Simulation summary

Q: What does HISS give for near-interfacial V_O defect with one N atom added, a-SiO₂ on a-InGaZnO₄, model #2 (0.5 angstroms inside the InGaZnO₄ (amorphous) from interface 1) (remark: one site in one model; the same calculation in HSE06 missed its lab check)?
A: The transition level above valence band of amorphous InGaZnO4 (0/-1) is 2.53 eV.

Task: estimate the HISS result for an O vacancy with added 2 F near the interface of amorphous Al2O3 on amorphous InGaZnO4 (0.2 Å into the amorphous InGaZnO4 from interface 1) (remark: one site in one model; a metastable level in HSE06; the same calculation in HSE06 missed its lab check).
Answer: transition level above valence band of amorphous InGaZnO4 (+2/+1) 2.27 eV and transition level above valence band of amorphous InGaZnO4 (+1/0) 1.54 eV

Task: estimate the HSE06 result for V_O with added H near the a-HfO₂/a-InGaZnO₄ interface (1.0 angstroms inside the InGaZnO₄ (amorphous) from interface 1) (remark: one site in one model; one charge is only metastable; the passivant doesn't stay bonded at the defect; includes a wider rearrangement of the stack; this method missed its lab check).
Answer: transition level above valence band of amorphous InGaZnO4 (+3/+2) 4.36 eV